Calculated properties

## amorphous indium gallium zinc oxide with an atomic ratio of In:Ga:Zn = 5:1:6, O atom (bonded to 3 In and 1 Zn at 2.01 to 2.32 Å), no defects, quench #4
HSE06 on r2SCAN geometries results
remark: such values missed their lab check; a learned potential made the glass
¹⁷O C_Q: 4.02 MHz

## amorphous indium gallium zinc oxide with an atomic ratio of In:Ga:Zn = 3:1:2, O atom (bonded to 2 In and 1 Ga; 2.92 Å from the defect) at an O vacancy holding one H (charge -1; as H on metal; the missing O was bonded to 3 In and 1 Zn; nearest metals In at 1.7 Å, In at 2.1 Å, In at 2.5 Å, In at 2.7 Å and Zn at 3.7 Å)
HSE06 on r2SCAN geometries results
remark: such values missed their lab check; a learned potential made the glass; it may ionize in a larger cell; metals trap two of the electrons, and in HSE06 such forms are almost never as stable as charge +1
¹⁷O C_Q: 5.44 MHz

## amorphous indium gallium zinc oxide with an atomic ratio of In:Ga:Zn = 4:1:1, O atom (bonded to 2 In and 2 Zn at 1.92 to 2.40 Å), no defects, quench #2
HSE06 on r2SCAN geometries results
remark: such values missed their lab check; a learned potential made the glass
¹⁷O C_Q: 3.43 MHz

## InGaZnO4 (amorphous), O atom (bonded to 2 Ga and 2 Zn; to 1 Ga and 2 Zn without the defect; 3.00 Å from the defect) at interstitial H (charge -1; as a hydroxyl; nearest metals Zn at 2.3 Å, Ga at 2.5 Å, Zn at 2.8 Å, Ga at 2.9 Å and Ga at 3.2 Å)
r2SCAN meta-GGA results
remark: such values missed their lab check; a learned potential made the glass; it may ionize in a larger cell; metals trap two of the electrons, and in HSE06 such forms are almost never as stable as charge +1; includes a lasting rearrangement of the glass
¹⁷O C_Q: -2.08 MHz
quadrupolar asymmetry parameter η_Q: 0.80

## Ga2O3 (amorphous), O atom (bonded to 3 Ga at 1.82 to 1.96 Å), no defects, quench #3
r2SCAN meta-GGA results
remark: such values missed their lab check; a learned potential made the glass
¹⁷O C_Q: 4.92 MHz
quadrupolar asymmetry parameter η_Q: 0.54

## In2O3 (amorphous), O atom (bonded to 4 In; 3.01 Å from the defect) at interstitial H (charge -1; as a hydroxyl; nearest metals In at 2.9 Å, In at 2.9 Å, In at 2.9 Å, In at 3.0 Å and In at 3.0 Å)
HSE06 on r2SCAN geometries results
remark: such values missed their lab check; a learned potential made the glass; it may ionize in a larger cell; metals trap two of the electrons, and in HSE06 such forms are almost never as stable as charge +1; includes a lasting rearrangement of the glass
¹⁷O C_Q: 3.03 MHz

## amorphous indium gallium zinc oxide with an atomic ratio of In:Ga:Zn = 1:3:2, O atom (bonded to 3 Ga; 2.40 Å from the defect) at an O vacancy holding one H (charge +1; as H on metal; the missing O was bonded to 2 In and 1 Ga; nearest metals Ga at 1.8 Å, In at 2.1 Å, In at 2.2 Å, Ga at 3.1 Å and Ga at 3.2 Å)
LAK on r2SCAN geometries results
remark: such values missed their lab check; a learned potential made the glass
¹⁷O C_Q: 3.96 MHz

## amorphous In-Zn oxide (In:Zn = 1:5), O atom (bonded to 3 Zn; to 1 In and 3 Zn without the defect; 2.88 Å from the defect) at interstitial H (charge -1; as a hydroxyl; nearest metals In at 2.3 Å, Zn at 2.4 Å, Zn at 2.5 Å, Zn at 2.5 Å and Zn at 2.6 Å)
r2SCAN meta-GGA results
remark: such values missed their lab check; a learned potential made the glass; metals trap two of the electrons, and in HSE06 such forms are almost never as stable as charge +1
¹⁷O C_Q: 2.93 MHz
quadrupolar asymmetry parameter η_Q: 0.30

## amorphous In-Ga-Zn oxide (In:Ga:Zn = 1:2:1), O atom (bonded to 3 In and 1 Ga; to 2 In and 1 Ga without the defect; 2.94 Å from the defect) at an O vacancy holding one H (charge +1; as H on metal; the missing O was bonded to 1 In and 2 Ga; nearest metals Ga at 1.8 Å, In at 1.9 Å, Ga at 2.2 Å, Ga at 3.6 Å and Ga at 3.7 Å)
LAK on r2SCAN geometries results
remark: such values missed their lab check; a learned potential made the glass; includes a lasting rearrangement of the glass
¹⁷O C_Q: 3.55 MHz

## amorphous In-Ga-Zn oxide (In:Ga:Zn = 1:1:4), O atom (bonded to 1 Ga and 3 Zn; 2.91 Å from the defect) at an O vacancy holding one H (charge -1; as H on metal; the missing O was bonded to 1 Ga and 2 Zn; nearest metals Ga at 1.9 Å, Zn at 2.0 Å, Zn at 2.5 Å, Zn at 3.5 Å and Zn at 3.6 Å)
LAK on r2SCAN geometries results
remark: such values missed their lab check; a learned potential made the glass; metals trap two of the electrons, and in HSE06 such forms are almost never as stable as charge +1; includes a lasting rearrangement of the glass
¹⁷O C_Q: 2.79 MHz

## amorphous In-Zn-O with In:Zn = 1:3, O atom (bonded to 1 In and 3 Zn; 3.25 Å from the defect) at interstitial H (charge -1; as H on metal; nearest metals Zn at 1.7 Å, Zn at 1.8 Å, Zn at 2.5 Å, Zn at 2.6 Å and Zn at 3.0 Å)
HSE06 on r2SCAN geometries results
remark: such values missed their lab check; a learned potential made the glass; usually not the lowest form at this charge; includes a lasting rearrangement of the glass; the sign means little, as η is near 1
¹⁷O C_Q: 3.37 MHz

## amorphous indium gallium zinc oxide with an atomic ratio of In:Ga:Zn = 10:1:1, O atom (bonded to 4 In; 3.68 Å from the defect) at an O vacancy holding one H (charge +1; as H on metal; the missing O was bonded to 4 In; nearest metals In at 2.2 Å, In at 2.2 Å, In at 2.3 Å, In at 2.3 Å and In at 3.4 Å)
HSE06 on r2SCAN geometries results
remark: such values missed their lab check; a learned potential made the glass
¹⁷O C_Q: 2.85 MHz

## amorphous indium gallium zinc oxide with an atomic ratio of In:Ga:Zn = 5:1:3, O atom (bonded to 3 In; 1.69 Å from the defect) at interstitial H (charge +1; as a hydroxyl; nearest metals In at 2.5 Å, In at 2.5 Å, In at 3.0 Å, In at 3.0 Å and In at 3.0 Å)
HSE06 on r2SCAN geometries results
remark: such values missed their lab check; a learned potential made the glass
¹⁷O C_Q: 3.19 MHz

## amorphous Ga-Zn oxide (Ga:Zn = 1:1), O atom (bonded to 2 Ga and 2 Zn; 2.74 Å from the defect) at interstitial H (charge -1; as a hydroxyl; nearest metals Ga at 2.4 Å, Ga at 2.5 Å, Zn at 2.5 Å, Ga at 2.7 Å and Ga at 2.9 Å)
r2SCAN meta-GGA results
remark: such values missed their lab check; a learned potential made the glass; metals trap two of the electrons, and in HSE06 such forms are almost never as stable as charge +1; includes a lasting rearrangement of the glass
¹⁷O C_Q: -2.91 MHz
quadrupolar asymmetry parameter η_Q: 0.77

## amorphous indium gallium zinc oxide with an atomic ratio of In:Ga:Zn = 1:3:6, O atom (neighbours Zn at 1.86 Å (which has 3 O), Ga at 1.89 Å (4 O), Zn at 1.95 Å (3 O), Zn at 2.17 Å (3 O); 2.7 Å from the defect) at an O vacancy (charge 0; the missing O was bonded to 1 Ga and 2 Zn; nearest metals Zn at 1.6 Å, Ga at 1.6 Å, Zn at 2.2 Å, Zn at 2.6 Å and Ga at 3.3 Å)
LAK on r2SCAN geometries results
remark: such values missed their lab check; a learned potential made the glass
¹⁷O C_Q: 2.50 MHz
quadrupolar asymmetry parameter η_Q: 0.88

## amorphous indium gallium zinc oxide with an atomic ratio of In:Ga:Zn = 4:2:3, O atom (bonded to 4 In at 2.19 to 2.28 Å), no defects, quench #4
HSE06 on r2SCAN geometries results
remark: such values missed their lab check; a learned potential made the glass
¹⁷O C_Q: -2.49 MHz

## amorphous Ga-Zn-O with Ga:Zn = 2:1, O atom (bonded to 2 Ga and 1 Zn; 2.43 Å from the defect) at an O vacancy (charge +2; the missing O was bonded to 3 Ga; nearest metals Ga at 2.0 Å, Ga at 2.2 Å, Ga at 2.4 Å, Zn at 3.1 Å and Ga at 3.1 Å)
LAK on r2SCAN geometries results
remark: such values missed their lab check; a learned potential made the glass; the sign means little, as η is near 1
¹⁷O C_Q: -5.46 MHz

## amorphous In-Ga-O with In:Ga = 3:1, O atom (bonded to 4 In; 2.85 Å from the defect) at an O vacancy (charge +2; the missing O was bonded to 4 In; nearest metals In at 2.3 Å, In at 2.3 Å, In at 2.5 Å, In at 3.0 Å and In at 3.2 Å)
LAK on r2SCAN geometries results
remark: such values missed their lab check; a learned potential made the glass; includes a lasting rearrangement of the glass; the sign means little, as η is near 1
¹⁷O C_Q: 3.01 MHz

## amorphous indium gallium zinc oxide with an atomic ratio of In:Ga:Zn = 2:1:3, O atom (bonded to 1 In and 3 Zn at 1.94 to 2.12 Å), no defects, quench #1
r2SCAN meta-GGA results
remark: such values missed their lab check; a learned potential made the glass
¹⁷O C_Q: 3.79 MHz
quadrupolar asymmetry parameter η_Q: 0.71

## amorphous indium gallium zinc oxide with an atomic ratio of In:Ga:Zn = 2:2:1, O atom (bonded to 1 In, 2 Ga and 1 Zn; 2.42 Å from the defect) at interstitial H (charge -1; as H on metal; nearest metals Ga at 1.7 Å, Zn at 1.7 Å, In at 3.0 Å, Ga at 3.0 Å and In at 3.2 Å)
r2SCAN meta-GGA results
remark: such values missed their lab check; a learned potential made the glass; usually not the lowest form at this charge; includes a lasting rearrangement of the glass; the sign means little, as η is near 1
¹⁷O C_Q: 2.98 MHz
quadrupolar asymmetry parameter η_Q: 0.94

## amorphous In-Ga oxide (In:Ga = 1:1), O atom (bonded to 2 In and 1 Ga; 3.44 Å from the defect) at interstitial H (charge -1; as H on metal; nearest metals In at 1.8 Å, Ga at 2.3 Å, Ga at 2.9 Å, In at 3.0 Å and Ga at 3.2 Å)
HSE06 on r2SCAN geometries results
remark: such values missed their lab check; a learned potential made the glass; usually not the lowest form at this charge
¹⁷O C_Q: 6.85 MHz

## amorphous In-Ga oxide (In:Ga = 2:1), O atom (bonded to 3 In and 1 Ga; 3.02 Å from the defect) at an O vacancy holding two H (charge 0; as two H on metals; the missing O was bonded to 4 In; nearest metals In at 2.1 Å, In at 2.2 Å, In at 2.6 Å, In at 2.6 Å and In at 3.5 Å)
r2SCAN meta-GGA results
remark: such values missed their lab check; a learned potential made the glass
¹⁷O C_Q: -3.96 MHz
quadrupolar asymmetry parameter η_Q: 0.56